Simulation summary

- Zr5Fe4Rh (1 1 0) surface [P4/mmm], 4.5-Å-thick slab: DFT-HSE06 magnetic moment 0.45 μB/atom
- Au2O3 [Fdd2]: SevenNet-l3i5 (machine-learned potential) E_f -0.03 eV per atom [experimental value: formation enthalpy -12.98 kJ/mol (298 K)]
- Lu4B3C4 [P2/m], V_Lu^0 defect (5-fold site), simulation box of 44 atoms: DFT-PBEsol mean outward displacement of first-shell atoms from the defect site 0.123 Å, max. displacement of host atoms 0.156 Å
- Ta3MoS6Se2 [Imm2], Sb_S defect (site 2 of 3), 1 out of 12: rVV10 density of states N(E) averaged over approximately EF ± 0.4 eV 0.582 states/eV per atom
- mercury(II) sulfide (1 0 0) surface [Pmn2_1], 9.6-Å-thick slab: DFT-r2SCAN E_surf 0.09 J m⁻²
- SrCa3Hf4O12 [Pm], In_Ca defect (site 2 of 3), 1 out of 6: DFT-HSE06 lattice parameter along the a axis 5.622 Å, lattice parameter b 8.044 Å, cell parameter along the c axis 5.761 Å, average distance from the dopant site to its 8 nearest neighbors 2.735 Å, relative change in mean atomic volume 0.480 %
- inverse Heusler Fe2CoGe, Sc_Co defect, 1 out of 8: DFT-PBEsol energy of substitution 0.47 eV
- In3Se2 (10-11) surface [R-3m], 10.5-Å-thick slab: r2SCAN+D4 vacuum work function 4.40 eV
- Ba4AuAg2 [C2/m]: r2SCAN-L (remark: doubtful: it includes the strain energy of another functional's geometry) E_f -0.39 eV per atom
- bct Sn [I4/mmm], (001) surface, 21.9 Å film: optB86b-vdW (remark: doubtful: it includes the strain energy of another functional's geometry) E_surf 0.58 J m⁻² [experimental value: Sn (I41/amd): mean surface energy 0.685 J/m² (at the melting point)]
- CsCaSbCl6 [P312], (11-20) surface, 14.0 Å film: DFT-r2SCAN EA 3.28 eV
- BaIr2Sn2 (1 0 1) surface [I4/mmm], 8.3-Å-thick slab: DFT-r2SCAN average nearest-neighbour interatomic distance 2.686 Å, slab thickness d between the centres of the outermost atoms 7.635 Å, min. internuclear distance 2.509 Å
- RuCoGaGe (1 1 0) surface [F-43m], 8.3-Å-thick slab: HSEsol vacuum work function 4.98 eV
- PrAlH6 (11-20) surface [R-3m], 9.4-Å-thick slab: DFT-r2SCAN magnetic moment 0.25 μB/atom
- Sc5Cu2 [C2/c], V_Cu^0 defect, simulation box of 28 atoms: DFT-PBEsol density of states N(E) averaged over approximately EF ± 0.4 eV 1.144 states/eV per atom
- CaMg6Cu6 [P6/mmm], V_Cu^0 defect, supercell size: 39 atoms, reference: pure elements: DFT-r2SCAN E_form 0.97 eV
- CaRh2Ge2 [I4/mmm], (100) surface, 8.2 Å film: r2SCAN+rVV10 density of states N(E) averaged over approximately EF ± 0.2 eV 0.386 states/eV per atom
- TiNb2Al2 [P4/mbm], H_i^0 defect, supercell size: 30 atoms, reference: pure elements: AM05 (remark: doubtful: it includes the strain energy of another functional's geometry) E_form -1.03 eV
- SnW2MoS8 [Pmm2], P substituting for S (next to 1 Mo and 2 W), 1 in 16: rev-vdW-DF2 density of states N(E) averaged over approximately EF ± 0.4 eV 0.312 states/eV per atom
- BaNi2P4 [I4/mmm]: DFT-r2SCAN V/N 17.5 Å^3/atom
- Be2H3BO5 [P1]: GW (G0W0 from r2SCAN) computed smallest valence-to-conduction band gap at the same k-point 8.843 eV
- platinum(IV) selenide [R-3m], isolated sheet, 2 layers thick: HSE06+D3 computed smallest valence-to-conduction band gap at the same k-point 1.802 eV
- L10 CoPt, Be_Co defect, 1 out of 16: DFT-PBEsol lattice parameter along the a axis 2.661 Å, cell parameter along the c axis 3.642 Å, average distance from the dopant site to its 12 nearest neighbors 2.630 Å, relative change in mean atomic volume -0.469 %
- LaRuFeSi2 (1 0 0) surface [I-4m2], 6.2-Å-thick slab: DFT-PBEsol average nearest-neighbour interatomic distance 2.448 Å, slab thickness d between the centres of the outermost atoms 4.108 Å, min. internuclear distance 2.273 Å
- SrGaSi [P-6m2], Zn substituting for Ga, 1 in 8: DFT-PBEsol density of states N(E) averaged over approximately EF ± 0.4 eV 0.353 states/eV per atom
- RhCo3Pt, (11-20) thin film, t ≈ 8 Å, outermost Rh atoms replaced with Ni: HISS magnetic moment 1.49 μB/atom
- strontium tin oxide [R-3c], Pb_Sn defect, 1 out of 8: GW (G0W0 from r2SCAN) computed largest gap near EF 3.197 eV, computed HOMO-LUMO energy gap ΔEHL 3.197 eV [experimental value: undoped SrSnO3 (Pnma): band gap 4.0 eV (approximate value)]
- CsCu4S3 [P4/mmm], V_Cu^0 defect, supercell size: 32 atoms, reference: pure elements: DFT-HSE06 (remark: doubtful: it includes the strain energy of another functional's geometry) E_form 1.05 eV
- NbRuGe [P-6m2]: PET-MAD-S 1.6 (machine-learned potential) bulk modulus K 190 GPa
- ZrPd5Ag2 [I4/mmm], (100) surface, 10.1 Å film: DFT-HSE06 vacuum work function 4.41 eV
- TaAu4 [I4/mmm]: DFT-PBEsol (remark: doubtful: it relaxed to a cell whose proportions differ from the given one's by over 8%) bulk modulus K 186 GPa
- Rb2TeBr2Cl2I2 [C2/m]: DFT-PBEsol directional harmonic mean hole mass ⟨1/mh*⟩⁻¹ 1.046 m_0, modulus of rigidity (Hill average) 4.79 GPa, Hill-averaged Young's modulus 12.46 GPa, highest Gamma-point phonon wavenumber of the calculated cell 247.7 cm-1, ΔE_mix vs. I4/m Rb2TeBr4I2 and I4/m Rb2TeCl4I2 0.220 meV atom⁻¹, Poisson's ratio (Voigt–Reuss–Hill average) 0.301